Simulation summary

* extra H atom at an interstitial site near the amorphous ZrO2/amorphous Al2O3 interface, within amorphous ZrO2, 3.3 Å off interface 1, attached to 1 O in charge state q = +1, to 2 Zr in charge state q = -1: TASK (remark: one site in one model; the same calculation in HSE06 missed its lab check) Fermi level above the amorphous ZrO2 VBM at which charge states +1 and -1 have equal formation energy 3.22 eV
* bare (0001) face of ruthenium, reaction MoOF4 → MoOF3* + F*, 1.01 nm² slab cell, gas phase at 10 Pa: transition-state theory on optB88-vdW//r2SCAN+rVV10 (remark: r2SCAN+rVV10 missed its lab check on sticking probabilities; a higher saddle may lie on the way; the adsorbed molecule has a nearly broken bond) Arrhenius activation energy at 250 °C, relative to the adsorbed state 0.15 eV, log10 of the first-order rate constant for reaction of the adsorbed species, in s⁻¹, at 250 °C 11.3, log10(r_fwd / s⁻¹) per site at 250 °C, reverse reaction neglected 4.2
* t-ZrO2 (110) slab in vacuum (P42/nmc, 6 cation layers), indices defined for lattice constants 3.6, 3.6, 5.2 Å, nothing adsorbed: one-shot HSE06 on r2SCAN+rVV10 orbitals and geometries (remark: not checked against measurements; it may have no barrier to the lower form; only metastable; the k-mesh can miss a band edge) average ionization potential of the two surfaces 8.18 eV, mean of the top- and bottom-surface EAs 3.35 eV, calculated energy band gap (counting any surface states) 4.83 eV
* amorphous InGaZnO4 generated with a cooling rate of 3 K/ps, O atom (bonded to 1 In, 2 Ga and 1 Zn; 3.81 Å from the defect) at an O vacancy holding one H (charge +1; as H on metal; the missing O was bonded to 2 Ga and 2 Zn; nearest metals Zn at 1.6 Å, Zn at 2.2 Å, Ga at 2.3 Å, Ga at 2.6 Å and Ga at 3.5 Å): r²SCAN (remark: not checked against measurements; a learned potential made the glass; without the cell's charged background, about 0.2 eV higher per unit of positive charge; with the core hole its sign may differ) initial-state contribution to the O 1s binding energy shift from the average over O atoms in the defect-free film 0.17 eV, initial-state chemical shift of the O 1s XPS binding energy from the same atom's defect-free value 0.04 eV
* α-quartz SiO2(0001) with 9.7 × 10¹⁴ F atoms/cm², etch step (*O)2SiF2 + HCl(g) → (*O)SiClF2 + *OH (HCl breaking the Si-O back bond), 1.44 nm² supercell: r2SCAN+rVV10 (remark: this method missed its lab check on barriers) energy barrier from the adsorbed reactants to the transition state 1.43 eV, TS energy relative to isolated reactants 1.22 eV, backward barrier 0.67 eV, overall Ea (max. rise from any state to a later state) 1.43 eV
* cobalt (space group No. 194), Ga on Co's site at the basal ⟨a⟩ edge dislocation, slip vector 1/3⟨11-20⟩, slip plane (0001), line sense along ⟨1-100⟩, linear defect density 1 per 8.7 Å: RPBE Ga nearest-neighbour distance at the dislocation core 2.47 angstrom, Löwdin charge on Ga at the dislocation core -1.17 e, local magnetic moment of Ga at the dislocation core (Hirshfeld partitioning) 0.10 μB, separation between the most favourable binding site and the centre of the dislocation core 3.1 angstrom, excess Voronoi cell volume at its preferred segregation site in the solute-free core 6.3 %
* β-silicon nitride, Cd replacing Si (Cd(Si)), spin-polarized, total moment 1 μB at charge state -1 and 0 μB at charge state -2: HISS (remark: this method missed its lab check) (1−/2−) charge transition level above the VBM 1.93 eV, (1−/2−) charge transition level below the CBM 4.69 eV
* the aqueous cleavage of the Si-Sb bond of SiH2(OH)-SbH2 (a cluster model of antimony-doped silicon) by HF, 3 further explicit waters, etchant at 1 mol/L, associative path: PBE0-D3(BJ)/SMD//B3LYP-D4 (remark: this method missed its lab check) G(reactant complex) − G(separated reactants) at 25 °C 16.8 kJ mol⁻¹, Gibbs free energy of the first transition state (Si-F bond formation and 2 H transfers) relative to the separated reactants at 25 °C 55.5 kJ mol⁻¹, ΔG(INT1, adduct) at 25 °C relative to separated reactants 47.2 kJ mol⁻¹, G(INT2) − G(separated reactants) at 25 °C (bond broken, new group on the center) 34.6 kJ mol⁻¹, Gibbs free energy of the product complex relative to the separated reactants at 25 °C -55.8 kJ mol⁻¹
* HfF4(100), reaction Hf* + 4 F* + 4 SiH4(g) → Hf vacancy + HfH4(g) + 4 SiH3F(g) at a top Hf atom (originally bonded to 6 F), 1.52 nm² cell: rev-vdW-DF2//r2SCAN+rVV10 (remark: r2SCAN+rVV10 missed its lab check on which materials etch) overall ΔE per removed atom 7.70 eV
* cyclic CCH(O)CH2CH2CCHCH2CH2 adsorbed on the Rh(111) surface: rev-vdW-DF2 smallest bond length between O of the adsorbate and Rh of the surface 1.96 angstrom, smallest bond length between C of the adsorbate and Rh of the surface 2.04 angstrom, smallest bond length between H of the adsorbate and Rh of the surface 1.92 angstrom, intramolecular O–C bond length of the adsorbed species 1.41 angstrom, r_max(C–C), adsorbate-internal bonds 1.55 angstrom, intramolecular C–H bond length of the adsorbed species 1.15 angstrom
* monolayer SnSe (SnS type), strained by +4% along zigzag and clamped along armchair, atoms relaxed from a polar structure: r2SCAN+rVV10 (remark: not checked against measurements) valence band maximum relative to the vacuum above (at 0.78 of the way from Γ to X) -4.903 eV, conduction band minimum relative to the vacuum above (at 0.80 of the way from Γ to X) -3.408 eV
* a shorted capacitor of polar (Pca21) HfO2 (111) between Ru(0001) electrodes, 6 cation planes thick, hcp Ru strained to fit the film, abrupt single-domain model, polarization counted from cubic fluorite, at the interface that the polarization points away from: r2SCAN+rVV10 (remark: not checked against measurements) O(film)–Ru(electrode) contacts per unit interface area 11.1 per nm², minimum O(film)–Ru(electrode) interatomic distance d_min 1.98 angstrom, interatomic distance averaged over O(film)···Ru(electrode) contacts 2.21 angstrom, Hf(film)–Ru(electrode) contacts per unit interface area 33.4 per nm², minimum Hf(film)–Ru(electrode) interatomic distance d_min 2.97 angstrom, interatomic distance averaged over Hf(film)···Ru(electrode) contacts 3.44 angstrom
* gaseous Rh(NH2)2⁺, singlet, cation of: diamidorhodium: ωB97X-D3(BJ) (remark: a ground state's spin is unsure) Hirshfeld atomic charge of Rh 0.74 e, charge on each amido ligand (Hirshfeld) 0.13 e
* single F atom inserted into amorphous Ta2N, in one cell, at the highest saddle of the easiest endless path, with nearby atoms Ta 2.08, Ta 2.10, Ta 2.12, N 2.38, Ta 2.54 Å away, without zero-point energy: RPBE on rescaled r2SCAN geometries (remark: not checked against measurements; for H in metallic glasses such barriers are mostly above the measured ones; a learned potential made the glass) energy barrier to permeation per permeating atom measured from gas-phase F2 -0.55 eV
* gaseous Si(OEt), name: ethoxosilicon: B2GP-PLYP-D3(BJ)//ωB97X-D3(BJ) (remark: not checked against measurements) vertical IP 6.56 eV, adiabatic ionization energy (AIE) 6.03 eV, vertical electron affinity EA_v 0.22 eV, adiabatic electron affinity EA_ad 0.37 eV, vertical electron detachment energy of the anion 0.49 eV
* 4H-silicon carbide, Au replacing Si (Au(Si)), lowest-energy structure taken separately for each charge: HSE06 (remark: not checked against measurements) Ω_rel at q = 0 8.8 Å³, rate of change of formation energy with (001) in-plane biaxial tensile strain at charge 0 -225 meV/%, dE_f/dε (uniaxial stress ∥ [100], tensile ε > 0, q = 0) -89 meV/%
* free pair of neutral beryllium and rhodium atoms, lowest state found, impact parameter b = 0, vs. Ecm: scalar-relativistic r2SCAN (remark: not checked against measurements) minimum internuclear distance at a collision energy of 1000 eV 0.3559 angstrom, minimum internuclear distance at a collision energy of 3000 eV 0.2181 angstrom
* θ-alumina, N replacing O (N(O)), lowest-energy structure taken separately for each charge: r²SCAN (remark: not checked against measurements) Ω_rel for q = +1 with EF at the valence-band maximum 3.9 Å³, relaxation volume (charge state +1, electron reservoir at the CBM) 11.1 Å³, biaxial strain coefficient of the formation energy ((001) plane, tensile strain positive) in charge state +1, Fermi energy at the valence-band maximum -227 meV/%, linear coefficient of E_f(ε) for uniaxial stress in the [100] direction, ε > 0 in tension, charge state +1, εF at the VBM -129 meV/%
* transition state of the gas-phase reaction Mo(MeCp)(CO)2(NO) + Si(NH2)4 → Mo(NH2)(CO)2(NO) + Si(NH2)3(cyclo[C(CH3)CHCHCHCH]), singlet path, step 2 of 2; second reactant: a molecular model of an amino group; surface modeled: silicon nitride: ωB97X-D3(BJ) (remark: another of the model's groups binds in the highest saddle, which may lie too low) absolute value of the imaginary frequency 53 cm^-1, length of the extra molybdenum-nitrogen bond connecting the two reaction partners 2.29 angstrom, MBO of the extra Mo–N bond between the two reactants 0.40, Hirshfeld partial charge summed over the first reactant's atoms 0.03 e
* bare hexagonal La2O3(0001), etch step HBr(g) → Br (on 2 La) + H (on 1 O) (HBr splitting its H-Br bond, starting over La and O), 1.20 nm² cell: rev-vdW-DF2//r2SCAN+rVV10 (remark: not checked against measurements) ΔE_ads before reaction (negative if bound) -0.27 eV, energy change from the separated reactants to the product -1.82 eV
* P21/c HfO2 with 6.25% of the cations replaced by La, charge-balanced by O vacancies at 1.56% site concentration, +1% biaxial strain relative to the polar phase's (001) plane, lowest-energy orientation for this phase, one Hf30La2O63 SQS cell: LDA (remark: not checked against measurements) ⟨ε^S⟩, static relative permittivity 18.6, static εzz at fixed strain, z along the film normal, the long axis along z and the twofold axis normal to z 15.6, ⟨ε∞⟩ 5.00, smallest principal value of εr^S (static) 15.3, intermediate principal static dielectric constant (strain-clamped) 20.0, highest principal static relative permittivity at constant strain 20.6
* gas-phase dissociative ionization e⁻ + SiF(OEt) → Si(OEt) + F⁺ + 2 e⁻: CCSD(T)//ωB97X-D3(BJ) (remark: not checked against measurements) 0 K thermochemical limit for the reaction 23.84 eV
* F-covered Mo(110) at a coverage of 10.7 F atoms/nm², starting from the clean surface, reaction 1/2 F2(g) → F(surface), surface unit cell of 0.84 nm²: rev-vdW-DF2//r2SCAN+rVV10 (remark: r2SCAN+rVV10 missed its lab check) ΔEr averaged over coverage from 0 to this value -4.02 eV, coverage-averaged reaction energy, 7.2 nm⁻² → this coverage -3.88 eV
* single N-for-O substitution in amorphous-phase In2O3, site: O, original bonds: O–In 2.04 Å, O–In 2.05 Å, O–In 2.10 Å: r²SCAN (remark: a learned potential made the glass; not checked against measurements, and a related check on crystals missed; a single hole may be bound too weakly; one site in one model; may include the glass's own relaxation) effective Hubbard correlation energy U of the defect -0.55 eV
* In-Zn-O in the amorphous phase (In:Zn at. ratio 1:2), O atom (neighbours Zn at 1.97 Å (which has 4 O), Zn at 2.14 Å (4 O), In at 2.25 Å (6 O), In at 2.34 Å (5 O), In at 2.62 Å (6 O); 2.53 Å from the defect) at interstitial H (charge 0; as H on metal; nearest metals Zn at 1.8 Å, Zn at 2.0 Å, In at 2.2 Å, Zn at 3.1 Å and Zn at 3.1 Å): r²SCAN (remark: a learned potential made the glass; the structure isn't a minimum in HSE06; this form is never the stable one in HSE06) ¹⁷O a_iso -17.2 MHz, oxygen-17 principal hyperfine parameter A of smallest magnitude -2.2 MHz, principal ¹⁷O hyperfine coupling constant of intermediate magnitude -2.6 MHz, largest-magnitude principal value of the ¹⁷O hyperfine tensor -46.7 MHz
* TiN (space group Fm-3m), Pd migration by the vacancy mechanism, on N's site, paired with a vacancy of N: PBEsol on r2SCAN geometries (remark: not checked against measurements; activation energies built on it missed their lab check) 3D migration barrier 3.57 eV, E_saddle,max (solute hops) − E_min (solute–vacancy pair) 1.72 eV
* nickel monosilicide (space group No. 62), randomly placed interstitial H atoms, defect-to-lattice-site ratio 6.2:100: PBEsol typical nearest-neighbour H–H separation 3.78 angstrom, typical separation of H from its nearest Ni neighbour 1.67 angstrom, typical separation of H from its nearest Si neighbour 1.94 angstrom, typical nearest-neighbour Ni–Ni separation 2.65 angstrom, typical separation of Ni from its nearest Si neighbour 2.27 angstrom, typical nearest-neighbour Si–Si separation 2.65 angstrom
* V_O near the a-HfO2/a-InGa3Zn2O8 interface, 2.6 Å into the amorphous InGa3Zn2O8 from interface 2, total charge +2, reaction: H in the O vacancy + H on a nearby anion → the vacancy + H2: HISS (remark: one path at one site in one model; not checked against measurements) backward barrier 0.25 eV
* the gas-phase dissociative ionization e⁻ + GeF(dmamp) → GeF⁺ + dmamp + 2 e⁻, dmamp: 1-dimethylamino-2-methyl-2-propoxo: B2GP-PLYP-D3(BJ)//ωB97X-D3(BJ) (remark: not checked against measurements) 0 K thermochemical limit for the reaction 12.43 eV
* the reaction Ta(CH3)3Cl2* → Ta(CH3)2Cl2* + CH3* on Si-terminated TaSi2(10-12): harmonic transition-state theory on optB88-vdW//rev-vdW-DF2 (remark: the same calculation in rev-vdW-DF2 missed its lab check on barriers; the surface itself rearranges) log10 of the reverse rate constant in s⁻¹ at 300 °C, per site at unit coverages 2.0
* bare W(110), ordered monolayer of the alcohol C4H10O (R-OH → RO* + ½ H2, R = butyl), 3.54 molecules per nm², 1 per cell: rev-vdW-DF2 (remark: this kind of calculation missed its lab check; such tilts were far too large) tilt angle of the tails relative to the surface normal 66 °
* one Pd atom on free-standing monolayer 1H-MoS2 with three empty S columns about one ring, where it lands: r2SCAN+rVV10 (remark: this method missed its lab check) magnitude of z relative to the sheet midplane 1.73 angstrom